crystal, symmetry, system, theory, density of states within about 0.4 eV of the Fermi energy [states/eV per atom]
ZrTiSeTe3, Pm, -, r²SCAN+D3(BJ), 0.363
Y3Ir2AgIn3 intermetallic, No. 157, -, rev-vdW-DF2, 0.613
NiCu3 intermetallic, No. 221, -, PBEsol, 0.702
ThIr2Ge2, P4/nmm, "neutral Ir vacancy (5-fold site), 40-atom cell", r²SCAN, 0.467